Q: What does rSCAN give for HfTiO<sub>4</sub> (hafnium titanium oxide) (No. 47) (+0.75% uniaxial deformation along [010])?
A: The directionally averaged hole effective mass (harmonic mean) is 2.217 m_0, the energy relative to the unstrained structure is 0.756 meV/atom and the uniaxial stress (tension positive) is 3.156 GPa.

Q: What does MACE-MPA-0 (machine-learned potential) give for CdO<sub>6</sub>PbS<sub>2</sub> (No. 6) (remark: without LO-TO splitting)?
A: The highest phonon wavenumber at q = 0 (without LO–TO splitting) is 897 1/cm.